Simulation summary

AuBiOSe (P4/nmm) (lattice fixed to that of AgBiOSe) was studied in r²SCANh, where its calculated direct band gap equals 1.099 eV. Within SG4, PdInSb (Fmmm) is found to have an electronic DOS in a window of about ±0.2 eV centered on the Fermi energy of 0.358 states/eV per atom. Ca3FeCu2O6 (C2/m) was studied in HSE06, where its formation energy per atom equals -1.93 eV atom⁻¹. Within r²SCAN, BaCuSn₃ (I4mm) is found to have an average volume per atom of 26.9 Å³ per atom. YIrCoO₆ (P312) was studied in GGA-PBEsol (remark: not the ground state), where its net magnetization equals 0.31 μB/atom. IrIn₂ (I4/mcm) was studied in GGA-PBEsol, where its elastic modulus C44 equals 51.94 GPa, its orientationally averaged unscreened plasma frequency equals 6.273 eV, its basal-plane Drude plasma energy ħω_p equals 6.711 eV, its c-axis Drude plasma frequency equals 5.289 eV, its ρ0λ averaged over transport directions equals 10.00 10⁻¹⁶ Ω m² and its in-plane ρλ product equals 8.975 10⁻¹⁶ Ω m². Within HSE06, Ca2NiPd (Immm) is found to have a calculated energy band gap of 0.00 eV. CsLaHgBr₆ (P312) (under 1 GPa pressure) was studied in GW (G0W0 from r²SCAN), where its calculated energy band gap equals 4.09 eV. RbScC₂S₆ (R3̄) was studied in GGA-PBEsol, where its Debye temperature from elastic constants equals 230.8 K. Within PBEsol+U, SiO2 (Pnma) is found to have a calculated energy band gap of 5.98 eV. In experiments on SiO2 (α-quartz, P3121), the band gap is 8.9 eV. Pt₂CoAl₃ (P4/mmm) was studied in HISS, where its lowest ω_opt(Γ) (< 0 if imaginary) equals 53.56 cm^-1. Within PET-OMat-S (machine-learned potential), LiPdGa₂ (Fm3̄m) is found to have a formation energy per atom of -0.51 eV atom⁻¹. MgSnBr₆ (R3̄) (+1.5% (0001) biaxial strain) was studied in GGA-PBEsol, where its calculated energy band gap equals 1.14 eV. Within PET-OMat-S (machine-learned potential), WPtAg (P4/nmm) (-1.2% biaxial strain in the (001) plane) is found to have an E(ε) − E(0) of 4.888 meV/atom and a ⟨σ∥⟩ (tension positive) of -4.058 GPa. Within HSE06, Na₂PbHgCl₆ (R3) (-0.75% [11̄00] uniaxial strain) is found to have a calculated direct band gap of 3.763 eV. Within r²SCAN+rVV10, TaS₂H (R3m) is found to have an average volume per atom of 15.2 Å³ per atom. WMo2S5Te (P3m1) was studied in GFN1-xTB (tight binding) (remark: doubtful: it relaxed to a cell whose proportions differ from the given one's by over 8%), where its harmonic mean of the directional hole effective masses equals 0.607 m₀, its Hill-averaged shear modulus GH equals 40.77 GPa, its modulus of elasticity (Hill average) equals 102.1 GPa, its elastic modulus C11 equals 187.1 GPa and its elastic modulus C12 equals 30.49 GPa. HfZr₂S₂Se₂Te₂ (Cm) (-1.2% (001) biaxial strain) was studied in HISS, where its electronic DOS in a window of about ±0.2 eV centered on the Fermi energy equals 0.037 states/eV per atom. Within PBEsol+DMFT, Zr₆NiGa₂ (P6̄2m) (under 4 GPa pressure) is found to have a largest long-lived d-shell local moment in the paramagnetic state of 0.000 μ_B, a highest instantaneous on-site magnetic moment of the d electrons of 1.066 μ_B and a ratio of the quasiparticle effective mass to the band mass of 1.011. Within r²SCAN, SrMg₃Ag₂ (P6/mmm) is found to have a phonon resistivity ρph perpendicular to c at T = 300 K of 13.36 uOhm cm, a phonon-limited resistivity along the c axis at 300 K of 7.242 uOhm cm, an EPC constant λ of 0.347 and an electronic mean free path ℓ at 300 K of 12.52 nm. Within N12, KNa₄CuO₂Se (P4/mmm) (+3% [001] uniaxial strain) (remark: without LO-TO splitting) is found to have a highest Γ-point phonon frequency of 620 cm^-1. CaNi₃ZnAl (P2/m) was studied in r²SCAN+rVV10, where its electronic DOS in a window of about ±0.2 eV centered on the Fermi energy equals 0.536 states/eV per atom. Ba₂CaV₂O₈ (R3̄m) was studied in GGA-PBEsol, where its elastic modulus C33 equals 182.5 GPa, its elastic modulus C44 equals 23.72 GPa, its VRH Poisson's ratio equals 0.339, its polycrystalline P-wave velocity equals 5.128 km/s, its transverse wave speed cT in a polycrystalline solid equals 2.532 km/s and its Debye temperature from elastic constants equals 345.4 K. NiPt₅Cu₄Ga₂ (C2/m) was studied in BEEF-vdW, where its average volume per atom equals 14.1 Å³ per atom. Within MACE-MPA-0 (machine-learned potential), Hf₂Pd (I4/mmm) is found to have a formation energy per atom of -0.53 eV atom⁻¹. SnPtS₂TeSe (C2/m) (under uniaxial strain of +2.4% in the [010] direction, other dimensions fixed) was studied in rVV10, where its E(ε) − E(0) equals 4.949 meV/atom and its uniaxial stress (+ tensile, − compressive) equals 2.627 GPa. TaPt (Cmcm) was studied in optB88-vdW (remark: doubtful: it includes the strain energy of another functional's geometry), where its formation energy per atom equals -0.54 eV atom⁻¹. RbKZrF₆ (P312) was studied in LDA (remark: doubtful: it relaxed to a cell whose proportions differ from the given one's by over 8%), where its lowest ω_opt(Γ) (< 0 if imaginary) equals -49.95 cm^-1. Within GGA-PBEsol, MgInAlSe₃S (P1) (remark: doubtful) is found to have a harmonic mean of the directional hole effective masses of 1.271 m₀. RaPdF₆ (R3̄m) was studied in HSE06, where its calculated energy band gap equals 4.36 eV. LiZnPSe₄ (I4̄) was studied in rSCAN, where its average volume per atom equals 24.8 Å³ per atom. Cu₂Ag₂Zn (I4/mmm) was studied in LAK (remark: doubtful: it includes the strain energy of another functional's geometry), where its formation energy per atom equals 0.06 eV atom⁻¹.